Task: estimate the DFT (LDA) result for CuAgZnSiTe4 in I-4.
Answer: ΔH_mix relative to Cu₂ZnSiTe₄ (I4̄2m) and Ag₂ZnSiTe₄ (I4̄2m) 2.119 meV/atom